Relaxed structures from a DFT study of Si on Al's site near the interface of amorphous Al2O3 on amorphous InGa3Zn2O8

They can include metastable forms and reference structures, such as a clean host or a free molecule. Learned potentials proposed many of the starting structures, and made any amorphous part.

A periodic cell (Al103Ga60In20O316SiZn40, charge +1), relaxed in HSE06:
540
Lattice="11 11 0 -11 11 0 0 0 25.3497" pbc="T T T"
Ga -2.631 3.933 0.216
O 7.894 9.335 0.202
O -3.14 9.366 0.209
Ga -2.631 14.881 0.235
O 0.268 9.887 0.252
O 0.277 20.88 0.272
In 2.508 3.884 0.404
In 2.545 14.888 0.394
O 5.616 7.152 0.644
O -5.392 7.183 0.705
Zn -3.448 11.312 0.692
Zn 7.576 11.315 0.715
Zn -7.415 11.654 0.666
Zn 3.586 11.678 0.674
Ga -1.424 9.077 0.911
Ga 5.543 16.235 0.947
Ga -1.404 20.067 0.935
Ga 3.404 7.315 1.001
Ga -5.468 16.247 0.982
Ga 3.43 18.32 0.987
O 3.676 5.451 1.119
O -5.12 14.254 1.143
O -2.102 16.465 1.133
O 3.685 16.454 1.123
O -2.056 5.478 1.155
In -0.031 6.183 1.236
O 1.505 7.72 1.167
O 5.775 14.176 1.192
In -0.048 17.163 1.238
O 1.495 18.69 1.174
O -2.032 2.848 1.595
O -1.985 13.824 1.605
O 0.338 0.986 1.726
Zn -0.089 2.871 1.655
O -7.726 10.102 1.737
O 3.275 10.109 1.738
O 0.348 11.957 1.734
O -7.98 13.3 1.656
O 2.953 13.299 1.676
Zn -0.029 13.851 1.663
Zn -9.566 9.665 1.887
Zn 1.418 9.735 1.876
O -2.03 10.544 2.125
O 8.981 10.53 2.131
O 6.291 11.347 2.186
O -4.714 11.402 2.172
O 0.755 4.468 2.32
O -1.135 7.8 2.315
O -1.133 18.773 2.328
O 0.701 15.48 2.365
Ga -4.932 13.149 2.594
Ga 6.043 13.092 2.61
O -7.08 7.808 2.75
O 3.931 7.801 2.749
O -5.013 5.515 2.782
Zn -2.707 6.426 2.767
O -5.024 16.54 2.804
Zn -2.725 17.395 2.77
O -3.765 8.018 3.08
O 7.232 8.007 3.06
Ga -0.732 11.383 3.137
Ga 10.29 11.378 3.131
Zn -2.338 3.688 3.265
Ga -5.393 7.294 3.31
Zn -2.248 14.653 3.291
Ga 5.605 7.315 3.373
Ga -8.16 13.027 3.442
Ga -7.163 9.88 3.452
Ga 3.834 9.876 3.453
In -3.728 10.027 3.454
In 7.281 10.007 3.476
Ga 2.826 13.023 3.464
O 0.361 9.842 3.588
O 0.368 20.829 3.585
O -6.333 13.568 3.832
O 0.927 6.726 3.861
O 7.28 13.445 3.929
O -3.709 13.474 3.929
O 4.652 13.539 3.855
Zn -6.236 15.604 3.933
Zn 4.771 15.579 3.905
O 0.948 17.734 3.907
Ga -0.304 8.084 3.952
Ga -0.299 19.072 3.967
Ga 1.255 4.815 4.064
O -8.141 11.365 4.12
O 2.86 11.355 4.133
Ga 1.256 15.826 4.09
O -0.992 1.823 4.284
O -2.321 5.248 4.3
Zn 2.772 7.142 4.29
O -0.999 12.852 4.275
O -2.302 16.237 4.3
Zn 2.803 18.14 4.303
O 5.407 9.716 4.372
O -5.587 9.765 4.37
O 1.774 2.966 4.557
O 1.759 13.961 4.579
O 3.087 5.23 4.661
O 3.101 16.213 4.667
O -2.373 10.685 4.925
O 8.616 10.666 4.945
O -8.045 8.928 5.009
O 2.943 8.915 5.009
O -5.867 7.225 5.138
Zn -9.406 10.346 5.114
Zn 1.585 10.341 5.116
O 5.139 7.213 5.181
Ga -2.704 12.526 5.204
Ga 8.299 12.514 5.201
O -0.98 8.027 5.627
Ga -5.527 13.461 5.551
Ga 5.472 13.456 5.565
O -5.1 15.266 5.627
O 5.897 15.26 5.617
O -0.983 19.022 5.638
O 0.508 4.697 5.801
O 0.522 15.699 5.833
Zn -0.32 2.913 5.873
Zn -0.301 13.908 5.884
Ga 4.588 8.841 5.977
Ga -6.387 8.856 5.957
O 6.629 12.145 6.096
O -4.369 12.155 6.089
In -3.203 4.981 6.205
In -3.193 15.977 6.2
Zn 4.794 5.854 6.447
Zn 4.8 16.868 6.409
O -2.263 2.852 6.489
In 2.42 3.867 6.515
O -2.255 13.856 6.496
In 2.436 14.864 6.528
Zn -0.261 6.338 6.58
Zn -0.254 17.341 6.598
In -1.891 9.584 6.693
In 9.11 9.577 6.71
O 0.569 10.304 6.699
O 4.043 13.445 6.743
O -6.962 13.452 6.722
O 0.582 21.3 6.7
O -6.466 10.448 6.974
O 4.526 10.434 6.984
O -3.912 9.185 7.216
O 7.09 9.177 7.238
O 0.946 2.483 7.449
Ga -4.698 10.827 7.373
Ga 6.296 10.816 7.372
O -1.817 5.716 7.461
O 1.306 7.079 7.478
O 0.96 13.474 7.457
O -1.822 16.723 7.465
O 1.318 18.076 7.495
O -4.695 6.02 7.648
O 3.587 5.094 7.734
O 3.624 16.097 7.733
O -4.696 17 7.675
O 4.209 8.045 7.788
O -6.78 8.055 7.767
Ga 0.841 8.768 7.793
Zn -9.515 11.61 7.782
Zn 1.493 11.597 7.79
Ga 0.855 19.768 7.798
O -2.143 11.267 8.079
O 8.868 11.267 8.083
Ga -6.564 12.936 8.435
O -0.903 8.873 8.483
Ga 4.442 12.927 8.454
In -2.955 13.221 8.488
In 8.039 13.216 8.479
O -0.889 19.87 8.489
Ga -7.138 9.794 8.65
Zn 2.857 6.702 8.696
Ga 3.856 9.787 8.67
O -4.879 12.183 8.682
O 6.124 12.166 8.69
Zn 2.881 17.712 8.7
In -4.826 7.832 8.77
In 6.172 7.825 8.786
O -8.956 9.536 8.92
O 2.029 9.543 8.911
O -7.851 11.749 8.882
O 3.156 11.739 8.898
Ga 5.445 15.841 8.941
Ga -5.528 15.834 8.981
O -3.882 3.993 9.052
O -3.863 14.989 9.105
Ga 0.366 2.751 9.227
Zn -2.224 5.13 9.233
Ga 0.376 13.748 9.231
Zn -2.21 16.133 9.241
O -1.36 3.217 9.525
O -1.347 14.218 9.527
O -5.521 9.715 9.61
O 5.473 9.701 9.629
O -6.513 14.308 9.647
O 0.265 0.882 9.702
O 0.26 11.878 9.704
O 4.491 14.307 9.655
O 1.609 3.964 9.843
Ga -1.4 10.938 9.781
Ga 9.604 10.941 9.787
O 1.617 14.967 9.842
Ga -1.513 7.922 9.929
Ga -1.506 18.923 9.934
O -6.142 6.307 9.961
O 4.866 6.299 9.978
O -3.229 7.319 9.972
O -3.221 18.319 9.98
O -0.941 6.245 10.356
Zn -9.057 11.069 10.378
Zn 1.932 11.068 10.385
O -0.928 17.248 10.36
O 2.106 6.931 10.631
Zn 6.294 11.242 10.565
Zn -4.71 11.254 10.559
O -2.78 12.009 10.559
O 8.219 12.005 10.564
O 2.125 17.932 10.645
Ga 3.084 3.361 10.831
Ga 3.088 14.361 10.835
O -1.209 9.483 10.998
O -1.203 20.486 11.001
In 0.734 5.426 11.167
In 0.748 16.428 11.172
O -8.017 9.816 11.361
O 2.978 9.81 11.354
O -8.552 12.774 11.542
O 2.446 12.776 11.543
In -1.866 2.587 11.67
Zn -3.164 6.315 11.749
In -1.862 13.589 11.669
Ga 4.449 6.367 11.778
Zn -3.152 17.314 11.755
Ga 4.437 17.375 11.764
Ga 2.204 8.285 11.912
Ga 2.208 19.294 11.921
O -0.03 3.547 11.987
O 3.568 4.67 12.048
O -0.024 14.549 11.99
O 3.564 15.676 12.048
O -5.666 12.026 12.073
O 5.332 12.022 12.072
O -2.787 4.457 12.157
O -2.777 15.457 12.165
O -4.924 6.915 12.417
O 6.087 6.909 12.425
Zn 3.694 11.152 12.547
Zn -7.302 11.155 12.554
O -0.686 1.104 12.844
Ga 1.097 1.561 12.84
O -0.688 12.109 12.845
Ga 1.095 12.569 12.841
Ga -1.141 9.1 12.853
Ga -1.136 20.102 12.856
O 3.502 7.465 12.987
O -2.499 7.848 12.965
O 0.636 8.324 13.003
O 3.503 18.469 12.994
O -2.491 18.846 12.969
O 0.639 19.327 13.01
O 0.624 5.646 13.283
O 0.623 16.649 13.288
Ga -4.8 12.86 13.424
Ga 6.198 12.862 13.419
O -9.007 11.089 13.541
O 1.99 11.091 13.534
Ga -4.255 8.244 13.55
Ga 6.753 8.242 13.553
O -2.957 13.112 13.626
O 8.041 13.112 13.621
Al 0.062 4.056 13.701
O -4.993 14.67 13.69
O 6.005 14.67 13.69
Al 0.061 15.059 13.704
Al -3.168 4.09 13.843
Zn 4.134 4.143 13.783
O -4.428 10.037 13.796
O 6.577 10.034 13.793
Al -3.165 15.087 13.848
Zn 4.134 15.157 13.783
O 1.302 2.869 14.083
O 1.3 13.873 14.088
Al 0.715 7.053 14.281
Al 0.717 18.054 14.287
O -1.27 10.029 14.436
O 9.73 10.028 14.44
O -1.444 4.03 14.609
Ga -1.54 11.95 14.592
Ga 9.462 11.949 14.591
O -1.443 15.035 14.619
O -3.481 5.606 14.806
Al -7.242 7.499 14.837
Al 3.757 7.496 14.833
O -3.48 16.602 14.812
O 4.231 5.708 15.032
O 4.232 16.712 15.038
O -5.204 7.618 15.106
O 5.798 7.613 15.103
O -7.604 9.303 15.1
O 3.394 9.304 15.088
O -5.466 12.361 15.129
O 5.535 12.362 15.125
Al -8.961 10.482 15.169
Al 2.038 10.485 15.161
O 2.109 6.781 15.266
O -0.65 7.286 15.334
Al -4.501 10.845 15.329
Al 6.501 10.846 15.324
O 2.11 17.782 15.272
O -0.648 18.281 15.342
O 3.325 3.432 15.51
O 3.325 14.437 15.511
Al -5.096 5.798 15.64
Al -5.098 16.79 15.637
Al -2.21 6.5 15.75
Al -2.207 17.493 15.754
O -0.432 1.908 15.897
Al 1.479 2.518 15.856
Al 2.582 5.126 15.892
Al -1.016 9.001 15.939
O -2.908 11.379 15.917
O 8.093 11.38 15.914
O -0.435 12.909 15.9
Al 1.478 13.523 15.859
Al 2.584 16.13 15.901
Al -1.017 19.998 15.942
O 0.71 9.662 16.042
O 0.709 20.66 16.048
O 0.889 4.283 16.13
O -2.695 8.227 16.1
O -8.671 11.97 16.055
O 2.323 11.971 16.052
O 0.888 15.285 16.139
O -2.698 19.22 16.102
Al -6.174 13.7 16.178
Al 4.83 13.706 16.171
Al -1.117 3.575 16.402
Al -1.12 14.57 16.41
O -5.224 9.809 16.531
O 5.777 9.808 16.524
O -5.138 15.127 16.493
O 5.866 15.132 16.491
Al -4.366 8.223 16.748
Al 6.627 8.216 16.739
Al -6.889 9.365 16.739
Al 4.11 9.368 16.725
O -1.946 5.187 16.942
O -2.831 2.879 16.957
O -6.894 7.655 17.014
O 4.106 7.657 17.001
O -2.834 13.876 16.97
O -1.953 16.183 16.956
O -4.244 6.384 17.182
O -4.253 17.375 17.186
Al -3.611 4.423 17.367
Al -3.62 15.418 17.378
Al -2.938 12.214 17.485
Al 8.063 12.22 17.477
O 2.714 5.317 17.63
O -8.048 10.206 17.642
O 2.957 10.207 17.635
O 2.712 16.318 17.642
O -6.601 12.954 17.676
O 4.399 12.952 17.663
O 1.631 2.531 17.815
Al 1.205 9.626 17.773
O 1.632 13.532 17.818
Al 1.203 20.625 17.78
Al -8.228 12.032 17.927
Al 2.772 12.033 17.921
Al 2.954 6.99 18.15
O -0.718 9.116 18.109
O -0.725 20.116 18.114
O -0.604 3.467 18.224
Al 1.256 4.35 18.227
O 1.494 7.966 18.24
O -0.604 14.465 18.233
Al 1.253 15.35 18.234
Al 2.954 17.99 18.165
O 1.489 18.963 18.244
O -4.367 11.627 18.341
O 6.632 11.628 18.329
O -4.067 8.543 18.476
O 6.919 8.537 18.467
O -1.538 11.818 18.49
O 9.454 11.82 18.49
Al 0.019 1.809 18.561
O 0.21 5.745 18.58
O -10.026 11.199 18.608
O 0.985 11.196 18.609
Al 0.024 12.806 18.565
O 0.203 16.744 18.589
Al -3.656 6.841 18.939
Al -3.662 17.84 18.933
Al -1.438 5.068 18.956
Al -0.155 7.442 18.955
Al -1.444 16.068 18.953
Al -0.162 18.444 18.954
O -3.406 4.793 19.087
O -1.912 6.873 19.093
O -3.422 15.789 19.106
O -1.921 17.873 19.088
Al -5.767 12.557 19.22
Al 5.234 12.567 19.207
Al -1.435 10.25 19.344
Al 9.553 10.252 19.344
Al -4.525 10.07 19.396
Al 6.471 10.076 19.368
O -6.183 9.364 19.655
O 4.823 9.367 19.66
O -7.498 11.93 19.674
O 3.501 11.944 19.667
O 3.565 6.816 19.775
O 3.558 17.818 19.794
O 1.959 4.253 20.03
O 1.939 15.262 20.047
O -4.939 6.457 20.11
O 6.062 6.454 20.114
O 6.058 13.92 20.129
O -2.932 10.087 20.224
O 8.05 10.071 20.214
O -4.952 13.931 20.158
O 0.554 1.884 20.276
O 0.56 12.879 20.279
Al -9.938 11.141 20.488
Al 1.083 11.136 20.49
Al -4.796 15.719 20.525
Al 6.237 15.709 20.521
Al -5.999 7.844 20.647
Al 4.999 7.845 20.634
O -8.817 9.735 20.597
O 2.219 9.74 20.616
O -5.173 11.478 20.629
O 5.815 11.473 20.622
O -1.13 4.707 20.679
O 0.285 7.498 20.676
Al -7.146 10.461 20.673
Al 3.886 10.494 20.673
O -1.16 15.724 20.682
O 0.272 18.495 20.678
Al 3.012 5.491 20.776
O -0.462 10.308 20.781
Al 3.021 16.485 20.793
O -0.485 21.318 20.788
Al 1.392 3.054 21.215
Al 1.394 14.046 21.224
O 4.447 4.617 21.392
O 4.448 15.593 21.375
Al 0.134 5.827 21.523
Al 1.828 8.137 21.532
Al -4.335 12.824 21.486
Al 6.665 12.832 21.473
Al 0.141 16.823 21.506
Al 1.818 19.139 21.53
O -4.665 8.628 21.617
O 6.33 8.59 21.638
O 1.895 6.239 21.911
O -7.323 8.214 21.892
O 3.695 8.155 21.902
Al -3.288 9.587 21.886
Al 7.691 9.578 21.877
O 1.89 17.241 21.917
O -3.731 4.875 22.034
O 8.338 13.346 21.975
O -2.679 13.412 21.991
Al -2.042 4.22 22.143
O -3.749 15.985 22.149
O -8.24 13.447 22.241
Al -2.001 15.25 22.183
O -9.906 11.373 22.286
O 1.097 11.378 22.29
O 2.76 13.447 22.25
O 0.507 3.988 22.386
O 0.472 14.973 22.384
O -6.997 10.941 22.473
O 4.011 10.928 22.484
Al -0.28 10.163 22.593
Al -6.799 14.383 22.642
Al 4.217 14.38 22.643
Al -0.29 21.166 22.597
O -1.813 9.059 22.725
O -1.832 20.044 22.719
O -1.127 6.033 22.765
O -3.794 11.13 22.844
O 7.2 11.093 22.849
O 5.705 13.443 22.839
O -5.296 13.471 22.839
O -1.128 17.02 22.761
O 0.911 8.808 23.037
Al -8.437 11.821 23.032
Al 2.57 11.817 23.04
O 0.879 19.796 23.039
Al -4.349 5.767 23.44
O -5.916 6.398 23.421
O 5.22 6.391 23.358
Al -1.673 7.469 23.541
Al -6.712 7.913 23.486
Al 4.327 7.914 23.485
Al -5.533 10.794 23.497
Al 5.474 10.814 23.515
Al -2.468 12.391 23.457
Al 8.525 12.356 23.457
Si -4.322 16.794 23.48
Al -1.639 18.473 23.521
O -1.675 3.772 23.939
O -0.981 11.491 23.87
O 10.023 11.467 23.876
O -3.343 7.11 24.031
O -1.665 14.775 23.963
O -3.363 18.058 23.98
Al 0.089 3.973 24.056
O -5.544 9.147 24.143
O 5.477 9.142 24.148
Al 0.105 14.951 24.07
O -6.889 14.493 24.408
O 4.111 14.477 24.404
O 2.987 7.958 24.623
O 2.958 19.017 24.64
O 2.157 11.542 24.694
O -8.848 11.557 24.689
Al -5.264 13.56 24.735
O -4.292 15.701 24.741
O -4.304 4.586 24.829
Al 1.129 8.37 24.771
Al 5.764 13.583 24.762
Al 1.126 19.371 24.78
O -5.827 11.849 24.886
O 5.169 11.856 24.9
O 7.582 12.899 24.861
O -3.424 12.955 24.857
O 0.969 5.155 25.005
O -0.662 7.694 24.984
O 0.971 16.136 25.02
O -0.675 18.681 24.988
O 0.566 2.598 25.064
Al -4.351 8.19 25.052
Al 6.661 8.206 25.075
O 0.576 13.579 25.067
Al 0.442 0.748 25.214
Al 0.442 11.74 25.207
